| Crystal | Symmetry | System | Theory | Result |
|---|---|---|---|---|
| wolframite indium orthotantalate | - | - | HSE06 hybrid DFT | calculated least direct gap 5.53 eV |
| AlMn4V3 | Im-3m, cubic | (110) surface | r2SCAN meta-GGA | surface energy 2.1 J/m² |